Crystal  Symmetry  Functional  Shear modulus G [GPa]  E-modulus [GPa]
EuBr$_3$ (europium(III) bromide)  Cmcm  r2SCAN+rVV10  12  31